Computed values

an Y₆CoTe₂(001) slab in Amm2, orthorhombic was studied in DFT (r2SCAN), where its surface energy equals 0.80 J m-2.

a η6-Cu₅Sn₄(101) slab in C2, monoclinic was studied in DFT (r2SCAN), where its surface energy equals 0.88 J m-2.

a La₁₁InGa₂₀O₄₈(011) slab in F222, orthorhombic was studied in DFT (r2SCAN), where its surface energy equals 1.23 J m-2.

Within DFT (r2SCAN), the (221) surface of A15 Nb3Sn in Pm-3n is found to have a surface energy of 2.07 J m-2.

Within DFT (r2SCAN), a TmAu₄(301) slab in I4/m, tetragonal is found to have a surface energy of 1.22 J m-2.

Within DFT (r2SCAN), the (011) surface of Gd4Ga2O9 in P21/c is found to have a surface energy of 1.11 J m-2.

a rhombohedral aluminum carbide(0001) slab in R3̄m, rhombohedral was studied in DFT (r2SCAN), where its surface energy equals 1.22 J m-2.

a Sr₃AlGe₂(401) slab in C2/m, monoclinic was studied in DFT (r2SCAN), where its surface energy equals 0.63 J m-2.

Within DFT (r2SCAN), a cubic double perovskite Ba₂YbTaO₆(210) slab is found to have a surface energy of 1.33 J m-2.

Within DFT (r2SCAN), a Sc₃SeS₃(310) slab in I4₁32, cubic is found to have a surface energy of 0.70 J m-2.

The (01-12) surface of AgPbBr3 in R3c was studied in r2SCAN+rVV10, where its surface energy equals 0.25 J m-2.

The (103) surface of TaXe8I7F56 in I4 was studied in r2SCAN+rVV10 (remark: perhaps lowered by a distortion), where its surface energy equals 0.14 J m-2.

Within DFT (r2SCAN), a Cr₂Ru(311) slab in Fd3̄m, cubic is found to have a surface energy of 2.53 J m-2.

a dittmarite-type KMnPO₄·H₂O(011) slab was studied in r2SCAN+U+rVV10 (remark: may be polar), where its surface energy equals 0.63 J m-2.

Within r2SCAN+rVV10, the (0001) surface plane of Ca₃WO₆ (tricalcium tungstate) in R3, rhombohedral is found to have a surface energy of 1.17 J m-2.

a Ba₁₂Ga₃O₄(100) slab in Im3̄, cubic was studied in r2SCAN+rVV10, where its surface energy equals 0.55 J m-2.